First-principles data

| formula | symmetry | case | method | remark | result |
|---|---|---|---|---|---|
| PdCoSi2 | P2_1 | - | PBEsol | - | N(E) within ~0.2 eV of E_F 0.439 states/eV per atom |
| CuAl | R-3m | (10-11) slab, film thickness 9.6 Å | PBE | doubtful | N(E) within ~0.2 eV of E_F 0.312 states/eV per atom |
| NiFeB | Ima2 | - | r2SCAN | - | N(E) within ~0.2 eV of E_F 0.535 states/eV per atom; degree of spin polarisation around E_F -59.89 %; max. atomic spin moment m_s 2.441 μB |
| AgLi | I4_1/amd | (001) slab, film thickness 4.5 Å | PBEsol+D3 | doubtful | N(E) within ~0.2 eV of E_F 0.365 states/eV per atom |
| ordered Hf0.5Zr0.5As2 | Pmn2_1 | (100) slab, film thickness 7.3 Å | PBEsol | doubtful | N(E) within ~0.2 eV of E_F 0.239 states/eV per atom |
| antifluorite dimagnesium stannide | Fm-3m | (110) slab, film thickness 7.1 Å | PBEsol | - | N(E) within ~0.2 eV of E_F 0.249 states/eV per atom |
| WC-type MoN | P-6m2 | - | r2SCAN | - | N(E) within ~0.2 eV of E_F 0.533 states/eV per atom; average electron speed at the Fermi level 6.453 10⁵ m/s |
| CuYAs2 | P4/nmm | (100) slab, film thickness 3.9 Å | PBEsol | - | N(E) within ~0.2 eV of E_F 0.265 states/eV per atom |
| lutetium monosulfide (LuS) | - | (001)-oriented film, approximately 11 Å thick, with Y on the outermost Lu sites | PBEsol | - | N(E) within ~0.2 eV of E_F 0.478 states/eV per atom |
| osbornite (titanium(III) nitride) | - | - | PBEsol | - | N(E) within ~0.2 eV of E_F 0.403 states/eV per atom; average electron speed at the Fermi level 7.322 10⁵ m/s |
| AgAu2Zr5Hf | Fmm2 | (100) slab, film thickness 4.6 Å | LDA | - | N(E) within ~0.2 eV of E_F 1.435 states/eV per atom |
| CsCl-type TiCo | - | (110) slab, film thickness 6.3 Å | PBE | doubtful | N(E) within ~0.2 eV of E_F 0.753 states/eV per atom; degree of spin polarisation around E_F 3.24 % |
| BiGaZnNi | P3m1 | (11-20) slab, film thickness 6.1 Å | LDA | - | N(E) within ~0.2 eV of E_F 0.553 states/eV per atom |
| L12 Fe3Pt | Pm-3m | (111) surface, 6.5 Å film | PBE | - | N(E) within ~0.2 eV of E_F 1.303 states/eV per atom; degree of spin polarisation around E_F -75.81 %; max. atomic spin moment m_s 2.866 μB |
| delta′-dititanium nitride | - | - | PBE | - | N(E) within ~0.2 eV of E_F 0.415 states/eV per atom |
| ThSb2 | - | (100) film, about 9 Å thick, with Bi for the outermost Sb | r2SCAN | doubtful | N(E) within ~0.2 eV of E_F 0.647 states/eV per atom |